DFT results

Sr3GeO [Imma] by r2SCAN+rVV10 → electron effective mass along a 0.21 m_0, effective mass of electrons along the crystallographic b axis 0.21 m_0, c-axis electron effective mass 0.22 m_0
Li2CaNbF8 [I-4] by r2SCAN shifted to the HSE06 gap → refractive index extrapolated to infinite wavelength 1.53, high-frequency dielectric constant 2.33, index of refraction at 589 nm 1.54, double refraction at long wavelengths 0.020, birefringence Δn at 589 nm 0.022, Abbe number 75
C24H44N2O4 [P-1] by r2SCAN+rVV10 → nearest-neighbour bond length d(H–O) 1.02 angstrom, nearest-neighbour bond length d(C–H) 1.08 angstrom, nearest-neighbour bond length d(C–O) 1.22 angstrom, nearest-neighbour bond length d(C–N) 1.33 angstrom
YMgNi [C2/m] by DFT-r2SCAN → interband ε_2 at 3 eV 11, interband ε_2 at 5 eV 4.8
BiCrO4 [P2_1/c] by r2SCAN+U+rVV10 → E_hull 59 meV per atom, density 6.67 g/cm³, spin-orbit-corrected formation energy per atom -1.547 eV atom⁻¹
Y2CoRhZn [Imm2] by DFT-r2SCAN → maximum sphere-projected spin moment 1.27 μB
Sr5Cr3F19 [P1] by r2SCAN+U → average Sr Bader charge 1.75 e, average Cr Bader charge 2.05 e, average F Bader charge -0.78 e
monoclinic rubidium tantalate by DFT-r2SCAN → bulk-to-shear modulus ratio 2.62, longitudinal wave speed c_L 4.29 km/s, speed of sound (transverse waves) 2.16 km/s, Debye-averaged speed of sound 2.42 km/s, Debye characteristic temperature 282 K, minimal lattice thermal conductivity (k_min) 0.73 W/(m·K)
Ni6IrZn5 [Immm] by DFT-r2SCAN → computed band gap with SOC 0.00 eV
ψ-Au3In2 by DFT-r2SCAN (remark: elastically unstable) → elastic constant C11 109 GPa, elastic constant C12 104 GPa, elastic constant C13 67.8 GPa, elastic constant C33 126 GPa, elastic constant C44 25.2 GPa, elastic constant C14 -14.4 GPa
MnTa4C2S4 [P2/m] by DFT-r2SCAN → occupied S 3p band center relative to the Fermi level -4.76 eV
Sc6CrS8 [I4/mmm] by DFT-r2SCAN → plasma frequency ω_p 4.29 eV, RMS Fermi velocity 6.71 ×10⁵ m/s, bulk resistivity × electron mean free path 18.9 ×10⁻¹⁶ Ω m², ħω_p,min 4.26 eV, maximum plasma energy ħω_p 4.30 eV, best-axis ρλ 18.8 ×10⁻¹⁶ Ω m²
Sc2Ni2Au [P4/mbm] by DFT-r2SCAN → ΔE_f -0.6 eV atom⁻¹
Ti3Rh6Al [P2_1/m] by DFT-r2SCAN → average volume per atom 14 Å³/atom
Zr7Rh3 [P6_3mc] by DFT-r2SCAN → density of electronic states at ε_F 0.95 per eV per atom
ScTiRh2 [P4/mmm] by DFT-r2SCAN → interband ε_2 at 3 eV 15, interband ε_2 at 5 eV 13
MnGe3Cl8 [P1] by DFT-HSE06 → computed lowest direct bandgap 3.86 eV
K9Eu3Si12O32F2 [P-1] by DFT-r2SCAN → average K Bader charge 0.88 e, average Eu Bader charge 2.20 e, average Si Bader charge 3.33 e, average O Bader charge -1.65 e, average F Bader charge -0.88 e
AsBr5Cl6 [P-1] by r2SCAN+rVV10 shifted to the HSE06 gap → computed offset of the absorption onset above the band gap 0.14 eV, E_onset (direct absorption, α = 10/μm) 3.00 eV, direct contribution to the absorption coefficient at 589 nm 0.00 per μm, photovoltaic efficiency limit of a 0.5 μm film from direct optical transitions 17.1 %
Li2TlAsBr6 [R-3] by r2SCAN+rVV10 → energy separation between the two highest valence bands 1.00 eV
CsLiCl2F8 [C2/m] by DFT-r2SCAN → hole effective mass at 4° from the a axis 5.8 m_0, b-axis hole effective mass 15 m_0, hole effective mass at 4° from the c* axis 25 m_0
BaPd2S4 [P21/m] by DFT-r2SCAN → bulk modulus B_0 52 GPa
silver tetracyanoaurate (AgAu(CN)4) [P2/c] by DFT-r2SCAN → bulk modulus B_0 21 GPa
TlY(CO3)2 [C2/c] by r2SCAN with spin–orbit coupling → valence-band spin splitting 0.00 meV, spin-splitting coefficient α_VB 0.00 eV Å, conduction-band spin splitting 0.00 meV, CB spin-splitting coefficient α 0.00 eV Å
Sr8P5Se [I-4] by r2SCAN+rVV10 → density of electronic states at ε_F 0.59 per eV per atom
NaBa2Cu3S5 [C2/m] by DFT-r2SCAN → energy separation between the two highest valence bands 0.00 eV
Ca2MgCu3As4 [P-4m2] by DFT-r2SCAN → partial DOS of Ca 3d states at E_F per eV and Ca atom 0.080, partial DOS of Cu 3d states at E_F per eV and Cu atom 0.077, partial DOS of As 4s states at E_F per eV and As atom 0.020, partial DOS of As 4p states at E_F per eV and As atom 0.19
Mg5Ga [Amm2] by DFT-r2SCAN → interband ε_2 at 0.5 eV 101, interband ε_2 at 0.75 eV 115, interband ε_2 at 1 eV 102, interband ε_2 at 1.25 eV 57, interband ε_2 at 1.5 eV 33, interband ε_2 at 2 eV 15
BaAl4O7 [C2/c] by DFT-r2SCAN → band gap pressure coefficient 40.8 meV/GPa, computed derivative of the band gap with respect to ln V -4.39 eV, computed direct-gap volume deformation potential a_V -4.37 eV, bulk modulus under hydrostatic loading 107 GPa
Y2Pd2Si3 [Cmcm] by DFT-r2SCAN → interband ε_2 at 0.5 eV 42, interband ε_2 at 0.75 eV 22, interband ε_2 at 1 eV 23, interband ε_2 at 1.25 eV 23, interband ε_2 at 1.5 eV 21, interband ε_2 at 2 eV 19
LiLaMo2O8 [I-4] by DFT-r2SCAN → E_hull 14 meV per atom, E_coh 5.89 eV atom⁻¹, density 4.81 g/cm³
Ba4SiI3 [P2/c] by r2SCAN+rVV10 → average Ba Bader charge 1.24 e, average Si Bader charge -2.20 e, average I Bader charge -0.92 e